Compound & Symmetry & Functional & Result \\
\hline
Ca3PtIn3Ge2 & P-62m & the bands' velocities (r2SCAN, with PBEsol's spin-orbit correction) & Drude plasma frequency calculated with r2SCAN 3.04 eV \\
Ti$_{2}$ScN$_{2}$ & Immm & r2SCAN & Drude plasma frequency calculated with r2SCAN 3.98 eV; r2SCAN square-wire resistivity ρ (w = 8 nm, T = 300 K) 35.3 μΩ cm; phonon contribution to the resistivity at 77 K (Ziman formula, r2SCAN meta-GGA) 1.37 μΩ cm; Drude mean free time of electrons at 300 K from the r2SCAN functional 11.6 fs; temperature coefficient of resistivity (TCR) due to electron-phonon scattering at 300 K, calculated with r2SCAN 0.472 % per K; maximum-to-minimum directional resistivity ratio from the r²SCAN functional 1.36 \\
RbAgSn & I4/mmm & the bands' velocities (r2SCAN, with PBEsol's spin-orbit correction) & Drude plasma frequency calculated with r2SCAN 3.20 eV \\
ordered W$_{0.625}$Mo$_{0.375}$ & P4/mmm & r2SCAN & Drude plasma frequency calculated with r2SCAN 7.34 eV; r2SCAN square-wire resistivity ρ (w = 8 nm, T = 300 K) 17.3 μΩ cm; phonon contribution to the resistivity at 77 K (Ziman formula, r2SCAN meta-GGA) 0.71 μΩ cm; Drude mean free time of electrons at 300 K from the r2SCAN functional 15.5 fs; temperature coefficient of resistivity (TCR) due to electron-phonon scattering at 300 K, calculated with r2SCAN 0.375 % per K; maximum-to-minimum directional resistivity ratio from the r²SCAN functional 1.12 \\
Ca2Zn2Si3 & Cmcm & r2SCAN & Drude plasma frequency calculated with r2SCAN 2.35 eV; r2SCAN square-wire resistivity ρ (w = 8 nm, T = 300 K) 59.0 μΩ cm; phonon contribution to the resistivity at 77 K (Ziman formula, r2SCAN meta-GGA) 14.57 μΩ cm; Drude mean free time of electrons at 300 K from the r2SCAN functional 10.1 fs; temperature coefficient of resistivity (TCR) due to electron-phonon scattering at 300 K, calculated with r2SCAN 0.362 % per K; maximum-to-minimum directional resistivity ratio from the r²SCAN functional 4.42 \\
Hf$_{3}$ScSi$_{4}$ & Pm & r2SCAN & Drude plasma frequency calculated with r2SCAN 3.10 eV; r2SCAN square-wire resistivity ρ (w = 8 nm, T = 300 K) 57.4 μΩ cm; resistivity due to phonon scattering at 77 K, calculated with Ziman's formula 4.00 μΩ cm; Drude mean free time of electrons at 300 K from the r2SCAN functional 15.4 fs; temperature coefficient of resistivity (TCR) due to electron-phonon scattering at 300 K, calculated with r2SCAN 0.395 % per K; maximum-to-minimum directional resistivity ratio from the r²SCAN functional 1.43 \\
SnPd$_{2}$K$_{2}$ & P$\bar{3}$m1 & the bands' velocities (r2SCAN, with PBEsol's spin-orbit correction) & Drude plasma frequency calculated with r2SCAN 4.03 eV \\
alpha-Ta2C & P-3m1 & the bands' velocities (r2SCAN, with PBEsol's spin-orbit correction) & Drude plasma frequency calculated with r2SCAN 2.73 eV \\
Mo$_{4}$W$_{3}$ & I4/mmm & r2SCAN & Drude plasma frequency calculated with r2SCAN 7.52 eV; r2SCAN square-wire resistivity ρ (w = 8 nm, T = 300 K) 17.4 μΩ cm; phonon contribution to the resistivity at 77 K (Ziman formula, r2SCAN meta-GGA) 0.75 μΩ cm; Drude mean free time of electrons at 300 K from the r2SCAN functional 13.4 fs; temperature coefficient of resistivity (TCR) due to electron-phonon scattering at 300 K, calculated with r2SCAN 0.378 % per K; maximum-to-minimum directional resistivity ratio from the r²SCAN functional 1.01 \\
CoZr$_{6}$Sb$_{2}$ & P$\bar{6}$2m & the bands' velocities (r2SCAN, with PBEsol's spin-orbit correction) & Drude plasma frequency calculated with r2SCAN 3.19 eV \\
Ga4 Pt1 Si2 Tb2 & I4/mmm & r2SCAN & Drude plasma frequency calculated with r2SCAN 4.72 eV; r2SCAN square-wire resistivity ρ (w = 8 nm, T = 300 K) 37.1 μΩ cm; phonon contribution to the resistivity at 77 K (Ziman formula, r2SCAN meta-GGA) 5.46 μΩ cm; Drude mean free time of electrons at 300 K from the r2SCAN functional 6.5 fs; temperature coefficient of the phonon-limited resistivity at 300 K 0.363 % per K; maximum-to-minimum directional resistivity ratio from the r²SCAN functional 3.21 \\
P2 Pd1 Sm2 & P6$_3$/mmc & r2SCAN & Drude plasma frequency calculated with r2SCAN 2.53 eV; r2SCAN square-wire resistivity ρ (w = 8 nm, T = 300 K) 64.0 μΩ cm; resistivity due to phonon scattering at 77 K, calculated with Ziman's formula 9.60 μΩ cm; Drude mean free time of electrons at 300 K from the r2SCAN functional 13.0 fs; temperature coefficient of resistivity (TCR) due to electron-phonon scattering at 300 K, calculated with r2SCAN 0.364 % per K; maximum-to-minimum directional resistivity ratio from the r²SCAN functional 6.78 \\
Hf$_{3}$LiH$_{8}$ & Pm$\bar{3}$m & r2SCAN & Drude plasma frequency calculated with r2SCAN 3.91 eV; r2SCAN square-wire resistivity ρ (w = 8 nm, T = 300 K) 36.2 μΩ cm; phonon contribution to the resistivity at 77 K (Ziman formula, r2SCAN meta-GGA) 3.58 μΩ cm; Drude mean free time of electrons at 300 K from the r2SCAN functional 14.8 fs; temperature coefficient of the phonon-limited resistivity at 300 K 0.396 % per K; maximum-to-minimum directional resistivity ratio from the r²SCAN functional 1.00 \\
AlTi$_{3}$C$_{2}$ MAX phase & - & r2SCAN & Drude plasma frequency calculated with r2SCAN 3.30 eV; r2SCAN square-wire resistivity ρ (w = 8 nm, T = 300 K) 23.9 μΩ cm; phonon contribution to the resistivity at 77 K (Ziman formula, r2SCAN meta-GGA) 1.03 μΩ cm; electron momentum relaxation time at 300 K (Drude model) 26.6 fs; temperature coefficient of resistivity (TCR) due to electron-phonon scattering at 300 K, calculated with r2SCAN 0.457 % per K; maximum-to-minimum directional resistivity ratio from the r²SCAN functional 5.21 \\
Pb5Te6 & C2/m & the bands' velocities (r2SCAN, with PBEsol's spin-orbit correction) & Drude plasma frequency calculated with r2SCAN 2.18 eV \\
Zr$_{5}$O$_{2}$N & C2/c & r2SCAN & Drude plasma frequency calculated with r2SCAN 1.92 eV; r2SCAN square-wire resistivity ρ (w = 8 nm, T = 300 K) 119.1 μΩ cm; resistivity due to phonon scattering at 77 K, calculated with Ziman's formula 14.37 μΩ cm; Drude mean free time of electrons at 300 K from the r2SCAN functional 9.7 fs; temperature coefficient of resistivity (TCR) due to electron-phonon scattering at 300 K, calculated with r2SCAN 0.403 % per K; maximum-to-minimum directional resistivity ratio from the r²SCAN functional 2.62 \\
CoTbSi$_{3}$ & I4mm & r2SCAN & Drude plasma frequency calculated with r2SCAN 4.08 eV; r2SCAN square-wire resistivity ρ (w = 8 nm, T = 300 K) 37.1 μΩ cm; resistivity due to phonon scattering at 77 K, calculated with Ziman's formula 2.35 μΩ cm; Drude mean free time of electrons at 300 K from the r2SCAN functional 13.3 fs; temperature coefficient of resistivity (TCR) due to electron-phonon scattering at 300 K, calculated with r2SCAN 0.400 % per K; maximum-to-minimum directional resistivity ratio from the r²SCAN functional 1.36 \\
Sc12Ni5Al & Immm & r2SCAN & Drude plasma frequency calculated with r2SCAN 1.90 eV; r2SCAN square-wire resistivity ρ (w = 8 nm, T = 300 K) 143.3 μΩ cm; resistivity due to phonon scattering at 77 K, calculated with Ziman's formula 33.87 μΩ cm; Drude mean free time of electrons at 300 K from the r2SCAN functional 7.0 fs; temperature coefficient of resistivity (TCR) due to electron-phonon scattering at 300 K, calculated with r2SCAN 0.356 % per K; maximum-to-minimum directional resistivity ratio from the r²SCAN functional 2.46 \\
Pb$_{3}$Zr$_{5}$Si & P6$_{3}$/mcm & r2SCAN & Drude plasma frequency calculated with r2SCAN 2.70 eV; r2SCAN square-wire resistivity ρ (w = 8 nm, T = 300 K) 46.2 μΩ cm; phonon contribution to the resistivity at 77 K (Ziman formula, r2SCAN meta-GGA) 10.80 μΩ cm; electron momentum relaxation time at 300 K (Drude model) 10.54 fs; temperature coefficient of resistivity (TCR) due to electron-phonon scattering at 300 K, calculated with r2SCAN 0.359 % per K; maximum-to-minimum directional resistivity ratio from the r²SCAN functional 2.63 \\
Cu$_{2}$BaAs$_{2}$ & I4/mmm & r2SCAN & Drude plasma frequency calculated with r2SCAN 4.31 eV; r2SCAN square-wire resistivity ρ (w = 8 nm, T = 300 K) 52.7 μΩ cm; phonon contribution to the resistivity at 77 K (Ziman formula, r2SCAN meta-GGA) 10.88 μΩ cm; Drude mean free time of electrons at 300 K from the r2SCAN functional 5.3 fs; temperature coefficient of resistivity (TCR) due to electron-phonon scattering at 300 K, calculated with r2SCAN 0.343 % per K; maximum-to-minimum directional resistivity ratio from the r²SCAN functional 2.22 \\
Ti$_{3}$Hf$_{2}$C$_{4}$ & C2/m & the bands' velocities (r2SCAN, with PBEsol's spin-orbit correction) & Drude plasma frequency calculated with r2SCAN 3.49 eV \\
Al$_{6}$Fe & Cmcm & r2SCAN & Drude plasma frequency calculated with r2SCAN 3.25 eV; r2SCAN square-wire resistivity ρ (w = 8 nm, T = 300 K) 43.8 μΩ cm; phonon contribution to the resistivity at 77 K (Ziman formula, r2SCAN meta-GGA) 4.51 μΩ cm; Drude mean free time of electrons at 300 K from the r2SCAN functional 11.3 fs; temperature coefficient of resistivity (TCR) due to electron-phonon scattering at 300 K, calculated with r2SCAN 0.397 % per K; maximum-to-minimum directional resistivity ratio from the r²SCAN functional 4.42 \\
inverse perovskite InSc$_{3}$N & - & r2SCAN & Drude plasma frequency calculated with r2SCAN 2.97 eV; r2SCAN square-wire resistivity ρ (w = 8 nm, T = 300 K) 49.1 μΩ cm; phonon contribution to the resistivity at 77 K (Ziman formula, r2SCAN meta-GGA) 1.60 μΩ cm; Drude mean free time of electrons at 300 K from the r2SCAN functional 25.9 fs; temperature coefficient of the phonon-limited resistivity at 300 K 0.423 % per K; maximum-to-minimum directional resistivity ratio from the r²SCAN functional 1.00 \\
LiSn4Se5 & I4/m & the bands' velocities (r2SCAN, with PBEsol's spin-orbit correction) & Drude plasma frequency calculated with r2SCAN 3.32 eV \\
Al$_{4}$CuCa & Cmcm & r2SCAN & Drude plasma frequency calculated with r2SCAN 4.76 eV; r2SCAN square-wire resistivity ρ (w = 8 nm, T = 300 K) 25.0 μΩ cm; phonon contribution to the resistivity at 77 K (Ziman formula, r2SCAN meta-GGA) 1.96 μΩ cm; Drude mean free time of electrons at 300 K from the r2SCAN functional 14.1 fs; temperature coefficient of resistivity (TCR) due to electron-phonon scattering at 300 K, calculated with r2SCAN 0.378 % per K; maximum-to-minimum directional resistivity ratio from the r²SCAN functional 2.50 \\
Ti$_{3}$B$_{3}$N & Cmcm & r2SCAN & Drude plasma frequency calculated with r2SCAN 3.00 eV; r2SCAN square-wire resistivity ρ (w = 8 nm, T = 300 K) 51.6 μΩ cm; phonon contribution to the resistivity at 77 K (Ziman formula, r2SCAN meta-GGA) 2.55 μΩ cm; Drude mean free time of electrons at 300 K from the r2SCAN functional 14.6 fs; temperature coefficient of the phonon-limited resistivity at 300 K 0.455 % per K; maximum-to-minimum directional resistivity ratio from the r²SCAN functional 1.46 \\
Au$_{6}$PtBa$_{12}$ & R$\bar{3}$ & r2SCAN & Drude plasma frequency calculated with r2SCAN 1.55 eV; r2SCAN square-wire resistivity ρ (w = 8 nm, T = 300 K) 186.4 μΩ cm; phonon contribution to the resistivity at 77 K (Ziman formula, r2SCAN meta-GGA) 43.44 μΩ cm; electron momentum relaxation time at 300 K (Drude model) 11.2 fs; temperature coefficient of resistivity (TCR) due to electron-phonon scattering at 300 K, calculated with r2SCAN 0.337 % per K; maximum-to-minimum directional resistivity ratio from the r²SCAN functional 1.52 \\
Sn$_{3}$Rh$_{4}$As & Pm & the bands' velocities (r2SCAN, with PBEsol's spin-orbit correction) & Drude plasma frequency calculated with r2SCAN 4.17 eV \\
Zr$_{4}$SiC$_{3}$ & P6$_{3}$/mmc & r2SCAN & Drude plasma frequency calculated with r2SCAN 4.23 eV; r2SCAN square-wire resistivity ρ (w = 8 nm, T = 300 K) 46.5 μΩ cm; phonon contribution to the resistivity at 77 K (Ziman formula, r2SCAN meta-GGA) 4.13 μΩ cm; Drude mean free time of electrons at 300 K from the r2SCAN functional 9.3 fs; temperature coefficient of the phonon-limited resistivity at 300 K 0.402 % per K; maximum-to-minimum directional resistivity ratio from the r²SCAN functional 1.16 \\
Hf$_{6}$ScN$_{8}$ & Fm$\bar{3}$m & r2SCAN & Drude plasma frequency calculated with r2SCAN 5.49 eV; r2SCAN square-wire resistivity ρ (w = 8 nm, T = 300 K) 26.5 μΩ cm; resistivity due to phonon scattering at 77 K, calculated with Ziman's formula 1.69 μΩ cm; Drude mean free time of electrons at 300 K from the r2SCAN functional 9.9 fs; temperature coefficient of resistivity (TCR) due to electron-phonon scattering at 300 K, calculated with r2SCAN 0.449 % per K; maximum-to-minimum directional resistivity ratio from the r²SCAN functional 1.00 \\
AuCuY$_{2}$ & P2$_{1}$/m & r2SCAN & Drude plasma frequency calculated with r2SCAN 3.44 eV; r2SCAN square-wire resistivity ρ (w = 8 nm, T = 300 K) 55.5 μΩ cm; phonon contribution to the resistivity at 77 K (Ziman formula, r2SCAN meta-GGA) 8.60 μΩ cm; Drude mean free time of electrons at 300 K from the r2SCAN functional 9.5 fs; temperature coefficient of resistivity (TCR) due to electron-phonon scattering at 300 K, calculated with r2SCAN 0.347 % per K; resistivity anisotropy ρ$_{max}$/ρ$_{min}$ 1.48 \\
LuMg2 & Fd-3m & r2SCAN & Drude plasma frequency calculated with r2SCAN 4.90 eV; r2SCAN square-wire resistivity ρ (w = 8 nm, T = 300 K) 31.3 μΩ cm; phonon contribution to the resistivity at 77 K (Ziman formula, r2SCAN meta-GGA) 3.44 μΩ cm; Drude mean free time of electrons at 300 K from the r2SCAN functional 11.2 fs; temperature coefficient of resistivity (TCR) due to electron-phonon scattering at 300 K, calculated with r2SCAN 0.353 % per K; maximum-to-minimum directional resistivity ratio from the r²SCAN functional 1.00 \\